Simulation summary

crystal	space group	functional	average Bader charge of La [e]	average Bader charge of Y [e]	average Bader charge of In [e]	average Bader charge of Ga [e]
LaYInGa	P4mm	DFT-r2SCAN	1.16	1.46	-1.23	-1.39